DFT results

Task: estimate the RPBE on r²SCAN geometries result for dissolved Li in WC in P-6m2 (rich limits set by the pure elements or spontaneous vacancies, ignoring other compounds) (remark: the same calculation in r2SCAN missed its lab check).
Answer: equilibrium activation energy for diffusion by the W vacancy mechanism, relative to its most stable site (W-rich limit) 9.74 eV and activation energy for W-vacancy-mediated diffusion at equilibrium under C-rich conditions, referenced to the most stable site 8.92 eV